Computed values

We ran PET-OMAD-S (machine-learned potential) on rhombohedral AlB<sub>12</sub>C<sub>2</sub> (space group #166) and found that its volume per atom is 7.7 A^3/atom.

We ran PBEsol on tetragonal RuAl<sub>2</sub> (space group #139) (uniaxial strain ∥ [100]: -0.5%) and found that its volume per atom is 13.7 A^3/atom.

When orthorhombic Mg<sub>3</sub>PAs (space group #25) is calculated with LDA, the formation energy per atom is -0.56 eV atom⁻¹.

We ran PET-MAD-S 1.6 (machine-learned potential) on MgZn2O3 (space group P3m1) (-2.4% biaxial strain in the (0001) plane) and found that its volume per atom is 11.5 A^3/atom.

We ran optB88-vdW on SnGeO2 (space group Cmc21) (at 3 GPa) and found that its volume per atom is 15.7 A^3/atom.

We ran PBE0@PBE on a sheet of BiSbSe3 (+2.4% biaxial strain in its plane) and found that its calculated bandgap is 1.37 eV.

We ran PBE on antifluorite Rb<sub>2</sub>Se (space group #225) ((110)-plane biaxial strain: +2.4%) and found that its calculated bandgap is 1.69 eV.

When orthorhombic KCaVO<sub>4</sub> (space group #63) is calculated with r2SCAN, the net magnetization is 0.00 Bohr magnetons per atom.

When TiTaAl6 (space group P4/mmm) (+0.5% biaxial strain in the (001) plane) is calculated with r2SCAN, the DOS within ~0.2 eV of E<sub>F</sub> is 0.268 states/eV per atom.

We ran PBEsol on orthorhombic ZrO<sub>2</sub> (space group #29) ((001)-plane biaxial strain: -2%) (remark: doubtful) and found that its orientationally averaged effective hole mass (harmonic average) is 2.323 mₑ.

We ran r2SCAN on Ti3NbSi2C2 (space group Pmmm) (at 16 GPa) and found that its volume per atom is 12.1 A^3/atom.

We ran PBEsol on rutile-type SiO<sub>2</sub> (external pressure of 4 GPa) and found that its volumetric strain is -1.334 %.

When tetragonal NiPt<sub>6</sub>Ga (space group #123) is calculated with WC, the net magnetization is 0.00 Bohr magnetons per atom.

When rhombohedral Hf<sub>3</sub>Zr<sub>3</sub>AlGe (space group #148) is calculated with r2SCAN, the formation energy per atom is -0.27 eV atom⁻¹.

We ran PBE on orthorhombic TiVO<sub>4</sub> (space group #65) (uniaxial strain ∥ [010]: -3%) and found that its first-shell Ti bond distance (max.) is 1.960 Å and its ⟨ε<sub>⊥</sub>⟩ is 0.485 %.

When antiperovskite K<sub>3</sub>OCl is calculated with LDA (remark: doubtful), the ε<sub>∞</sub> (isotropic average) is 2.966 and the n<sub>avg</sub> (long-wavelength limit, mean over directions) is 1.722.